Calculated properties

the gas-phase reaction Zn(NiPr2)2 → Zn(NHiPr)(NiPr2) + propene was studied in transition-state theory on ωB97M(2)//PBE0-D3(BJ) (remark: not checked against measurements), where its log10 k_uni (s⁻¹) in the high-pressure limit at 200 °C equals -15.4, its log10 k_uni (s⁻¹) in the high-pressure limit at 300 °C equals -10.3 and its log10 k_uni (s⁻¹) in the high-pressure limit at 400 °C equals -6.7. An O atom (bonded to 1 In, 1 Ga and 1 Zn; 3.55 Å from the defect) at interstitial H (charge -1; as a hydroxyl; nearest metals Zn at 2.2 Å, Ga at 2.4 Å, Ga at 2.6 Å, In at 2.7 Å and Ga at 3.1 Å) in amorphous-phase InGaZnO₄ was studied in HSE06 on r2SCAN geometries (remark: such values missed their lab check; a learned potential made the glass; the structure isn't a minimum in HSE06; metals trap two of the electrons, and in HSE06 such forms are almost never as stable as charge +1; includes a lasting rearrangement of the glass), where its ¹⁷O quadrupole coupling C_Q (eQV_zz/h) equals 6.10 MHz. Within optB88-vdW//rev-vdW-DF2, the reaction Ta(N(CH3)2)2* → Ta(CH3NCH2)(N(CH3)2)* + H* on N-terminated ε-TaN(10-11) (remark: this method puts whole depositions too far uphill) is found to have an energy of reaction with all species adsorbed separately of -0.97 eV. Within r²SCAN, Al on Si's site next to B on Si's site in 4H-SiC (P63mc) (4H polytype, charge -1, Cs symmetry, local vibrational mode: the 3rd highest of 3, mostly of atoms other than the defect's B, in a phonon gap) (remark: its lab check passed, but had no case like this) is found to have a change in harmonic vibrational frequency when carbon-13 replaces one carbon-12 atom 1.60 Å from the defect's boron of -13.9 1/cm. the asymmetric 56° (1 0 2)/(4̄ 3 2̄) bicrystal boundary in NiSi (MnP prototype) was studied in RPBE (remark: not checked against measurements; a lower structure may exist), where its EGB equals 1.01 J/m2. The reaction Ru(tmm)(CO)3 → Ru(tmm)(CO)2* + CO (Ru(tmm)(CO)3 = tricarbonyl(trimethylenemethane)ruthenium) at a full inhibitor layer of trimethoxy(propyl)silane (bound by Si(nPr)(OMe)3 + H* → SiC5H13O2* + CH4O; 2.8 per nm²), less one molecule per cell, on amorphous SiO2 with 4.1 OH per nm² (1.45 nm² cell) was studied in rev-vdW-DF2//r2SCAN+rVV10 (remark: not checked against measurements; an unconfirmed saddle; one patch of a glass that a learned potential made; the slab has a lower form), where its transition-state energy relative to the separated reactants equals 1.22 eV, its activation energy Ea referenced to the adsorbed state equals 1.99 eV and its change in transition-state energy due to the inhibitor (inhibited − uninhibited, most favorable site on each) equals 0.13 eV. A Cl atom (bonded to Al, and to Si of the surface; one of 2 alike) of intact adsorbed AlCl3 on clean Si-Co-Si trilayer-terminated CoSi₂(111) (coverage 0.91 × 10¹⁴ cm⁻²) was studied in r2SCAN ΔSCF on r2SCAN+rVV10 geometries (remark: its lab check passed, but had no case like this), where its Cl 2p3/2 BE (vs. EF, one-point calibration to experiment) equals 199.03 eV. the reaction Mo(N(CH3)2)4(g) + 8/3 SiH4(g) → Mo(s) + 8/3 SiH3N(CH3)2(g) + 2/3 N2(g) + 8/3 CH4(g) was studied in RPBE//rev-vdW-DF2 (remark: this method missed its lab check, putting depositions too far uphill), where its electronic energy change of the reaction, ΔE equals -4.18 eV, its free energy of reaction, ΔGr, at 200 °C and a partial pressure of 1 bar for each gas equals -5.85 eV, its free energy of reaction, ΔGr, at 300 °C and a partial pressure of 1 bar for each gas equals -6.22 eV and its free energy of reaction, ΔGr, at 400 °C and a partial pressure of 1 bar for each gas equals -6.57 eV. Within GGA-PBEsol, the solute element Mo at the (0001)-oriented free surface of ruthenium (P6₃/mmc, no. 194) (one Mo adatom attached every 8.1 Å along the close-packed, square-faceted A step, on unreconstructed vicinal (011̄9) with alternating A and B steps an average of 10.5 Å apart) is found to have a local magnetic moment on Mo of 0.0 μB. A C atom (in C5MoO5; bonded to O and Mo; C-O 1.15 Å, C-Mo 1.97 Å) of the adsorbed product of the step Mo(CO)6 → Mo(CO)5* + CO on hydroxylated m-HfO₂(1̄11) slab with 2.3 singly coordinated and 2.3 bridge-bonded OH groups per nm² of surface (coverage 0.76 × 10¹⁴ cm⁻²) was studied in r2SCAN on r2SCAN+rVV10 geometries (remark: the product may have lower forms), where its Bader charge on C in the ground state equals 0.85 e, its Q_Bader of C (final state, incl. core-hole charge) equals 0.29 e and its core-hole-induced increase in the adsorbate's Bader electron count (overestimates CT) equals 0.15. Within HSE06 (partly with r2SCAN force constants) + T-matrix and Boltzmann transport, V on Si's site in diamond cubic Si (Fd-3m) (charge -1, 2 unpaired electrons, no free-carrier scattering, 1e20 defects/cm³) (remark: the same calculation in r2SCAN missed its lab check on dopants that give free carriers; leaves out scattering by the defect's spin or reorientation; from a small supercell, whose images affect the defect strongly) is found to have a lattice thermal conductivity at room temperature with defect scattering from the mass difference only of 139 W/(m K) and a κ_lat at room temperature with the defect modeled as a pure force-constant perturbation of 96.0 W/(m K). Within CCSD(T)//ωB97X-D3(BJ), dissociative electron capture by gaseous LuH₃ to give LuH₂ + H⁻ (remark: not checked against measurements) is found to have a thermodynamic threshold energy at 0 K of 2.37 eV.